Measurements on ZrO2 (phase not stated) find an electron affinity of 2.5 eV.
Task: estimate the DFT-LDA result for ferroelectric orthorhombic zirconium(IV) oxide (010) (15.3-Å-thick slab).
Answer: electron affinity 3.97 eV